compound & space group & case & functional & result \\
\hline
Mg2TiGa & P4/mmm & - & r2SCAN & basal-plane ρλ 15.43 10⁻¹⁶ Ω m²; ρ$_{0λ}$ along c 18.06 10⁻¹⁶ Ω m² \\
MoNiAl$_{2}$ & #225 & under biaxial strain of +1% in the (001) plane & r2SCAN & basal-plane ρλ 7.105 10⁻¹⁶ Ω m²; ρ$_{0λ}$ along c 7.124 10⁻¹⁶ Ω m²; average in-plane normal stress (+ tensile, − compressive) 2.094 GPa \\
RuIr & #187 & - & PBEsol & basal-plane ρλ 5.090 10⁻¹⁶ Ω m²; ρ$_{0λ}$ along c 4.843 10⁻¹⁶ Ω m² \\
VMo$_{2}$ & #164 & - & r2SCAN & basal-plane ρλ 8.450 10⁻¹⁶ Ω m²; ρ$_{0λ}$ along c 6.576 10⁻¹⁶ Ω m² \\
MgScGe$_{2}$ & #123 & - & PBEsol & basal-plane ρλ 8.132 10⁻¹⁶ Ω m²; ρ$_{0λ}$ along c 11.36 10⁻¹⁶ Ω m²; Poisson's ratio (Hill) 0.332; aggregate compressional wave velocity V$_{P}$ 4.826 km/s; shear sound speed (polycrystalline) 2.420 km/s; θ$_{D}$ from the mean sound velocity 308.1 K \\
La$_{2}$AsTe & #166 & - & SG4 & basal-plane ρλ 19.79 10⁻¹⁶ Ω m²; ρ$_{0λ}$ along c 27.61 10⁻¹⁶ Ω m² \\
TaAgCo2 & P4/mmm & on the lattice of TaAgAl2 & r2SCAN & basal-plane ρλ 6.893 10⁻¹⁶ Ω m²; ρ$_{0λ}$ along c 12.56 10⁻¹⁶ Ω m² \\
Y2Ni2GeSi & P-6m2 & - & PBEsol & basal-plane ρλ 14.08 10⁻¹⁶ Ω m²; ρ$_{0λ}$ along c 6.656 10⁻¹⁶ Ω m²; Poisson's ratio (Hill) 0.311; aggregate compressional wave velocity V$_{P}$ 5.091 km/s; shear sound speed (polycrystalline) 2.669 km/s; θ$_{D}$ from the mean sound velocity 342.2 K \\
LaCu$_{2}$AsP & #107 & - & PBEsol & basal-plane ρλ 24.90 10⁻¹⁶ Ω m²; ρ$_{0λ}$ along c 10.80 10⁻¹⁶ Ω m²; Poisson's ratio (Hill) 0.309; aggregate compressional wave velocity V$_{P}$ 4.824 km/s; shear sound speed (polycrystalline) 2.537 km/s; θ$_{D}$ from the mean sound velocity 327.4 K \\
NaCl-type LaO & - & under biaxial strain of -3% in the (001) plane & PBEsol & basal-plane ρλ 8.185 10⁻¹⁶ Ω m²; ρ$_{0λ}$ along c 8.669 10⁻¹⁶ Ω m²; energy relative to the unstrained structure 32.77 meV atom⁻¹; average in-plane normal stress (+ tensile, − compressive) -11.54 GPa \\
SrY$_{3}$Zn$_{2}$ & #123 & - & PBEsol & basal-plane ρλ 12.02 10⁻¹⁶ Ω m²; ρ$_{0λ}$ along c 39.20 10⁻¹⁶ Ω m²; Poisson's ratio (Hill) 0.243; aggregate compressional wave velocity V$_{P}$ 3.827 km/s; shear sound speed (polycrystalline) 2.230 km/s; θ$_{D}$ from the mean sound velocity 244.6 K \\
TiRuGe & P-6m2 & - & LDA & basal-plane ρλ 9.121 10⁻¹⁶ Ω m²; ρ$_{0λ}$ along c 7.630 10⁻¹⁶ Ω m² \\